Within r²SCAN, La2YMg9 (space group R-3m) is found to have an imaginary part of the interband dielectric function at 3 eV of 9.9 and an imaginary part of the interband dielectric function at 5 eV of 2.9.
CuAu<sub>3</sub>Ga (space group P-1) was studied in r²SCAN, where its elastic stiffness constant C<sub>44</sub> equals 35.7 GPa, its elastic stiffness constant C<sub>55</sub> equals 33.7 GPa, its elastic stiffness constant C<sub>66</sub> equals 12.1 GPa, its elastic stiffness constant C<sub>14</sub> equals 0.2 GPa, its elastic stiffness constant C<sub>15</sub> equals 7.8 GPa and its elastic stiffness constant C<sub>16</sub> equals -10.3 GPa.
Sc<sub>3</sub>Co<sub>2</sub>NiSn<sub>3</sub> (space group P-62m) was studied in r²SCAN, where its net spin moment equals 0.00 μB per atom.
Within r2SCAN shifted to the HSE06 gap, Sr<sub>2</sub>H<sub>2</sub>S (space group P-3m1) is found to have a long-wavelength refractive index of 1.93, an ion-clamped dielectric constant of 3.71, a refractive index n (λ = 589 nm) of 1.99, a long-wavelength refractive-index anisotropy of 0.020, a birefringence at 589 nm of 0.025 and an Abbe number of 19.
Within r2SCAN+rVV10, Rb2ZnAsH (space group P21/m) is found to have an absolute value of the nuclear quadrupole coupling constant of arsenic of 47.2 MHz, a highest nuclear quadrupole resonance frequency of arsenic of 24.1 MHz, a main component V<sub>zz</sub> of the EFG tensor at H of 0.58 ×10²¹ V/m², a η<sub>Q</sub>(H) of 0.11, an absolute value of the nuclear quadrupole coupling constant of hydrogen of 0.040 MHz and a highest nuclear quadrupole resonance frequency of hydrogen of 0.031 MHz.
TiCoPtGa (space group F-43m) was studied in r²SCAN, where its average Bader charge of Ti equals 1.49 e, its average Bader charge of Co equals -0.15 e, its average Bader charge of Pt equals -1.69 e and its average Bader charge of Ga equals 0.35 e.
Within r2SCAN+U+rVV10, Ag<sub>5</sub>CuCl<sub>8</sub> (space group I-4) is found to have an enthalpy of formation of -0.60 eV atom⁻¹.
La<sub>4</sub>ScMg (space group P4/mmm) was studied in r²SCAN, where its resistivity × MFP, worst axis equals 32.9 ×10⁻¹⁶ Ω m² and its degree of spin polarization of the current equals 22 %.